Simulation summary

InGaO₃ (R3̄); PBE; unit-cell parameter a: 5.305 Å; lattice constant c: 14.31 Å
ReAg₂Cl₆ (R3̄), substitutional cadmium impurity at the silver site, 25% Cd; HSEsol; calculated energy gap between occupied and unoccupied states: 0.000 eV; cell spin magnetic moment: 5 μB; maximum site-projected spin moment: 2.346 μB
SrCuSb (P6₃/mmc); WC; density of states within about 0.4 eV of the Fermi energy: 0.248 states/eV per atom
alpha-MoCl3 (C2/m), sheet, 2 layers; rev-vdW-DF2; cleavage energy E_cl: 0.2 J/m^2
Ti4HgPbC2 (P-6m2), neutral Ti vacancy (site 2 of 2), 32-atom cell, from the pure elements; optB88-vdW (remark: doubtful: it includes the strain energy of another functional's geometry); formation energy: 4.5 eV
Mg₄ZrTiO₈ (C2/m), neutral vacancy on the magnesium sublattice (6-fold site), 28-atom cell; LDA; cell spin magnetic moment: 2 μB; maximum site-projected spin moment: 0.560 μB
Mg₂Pr (I4₁/amd); PBE; net magnetization: 0.8 μB/atom
In2GaAlN4 (Pm); PBEsol; average volume per atom: 13 Å³ per atom
Co₃SeSi₂S (R3m), neutral antisite silicon on the sulfur sublattice, 28-atom cell, from the pure elements; PET-OMat-S (machine-learned potential); formation energy: 0.7 eV
K₂TaNbO₆ (R3m); PBEsol; calculated largest gap near E_F: 2.120 eV; calculated energy gap between occupied and unoccupied states: 2.120 eV [experimental value: KTa0.5Nb0.5O3 (alloy): band gap 3.6 eV]
(110) vacancy-ordered double perovskite cesium chlorostannate surface (Fm3̄m), 14.6 Å film; PBEsol; calculated lowest direct bandgap: 2.638 eV [experimental value: bulk Cs2SnCl6 (vacancy-ordered double perovskite, Fm-3m): band gap 3.9 eV]
Mg₂CdZnTe₄ (P1), substitutional antimony impurity at the zinc site (site 2 of 2), 1 in 4; PBEsol; calculated largest gap near E_F: 0.796 eV; calculated energy gap between occupied and unoccupied states: 0.000 eV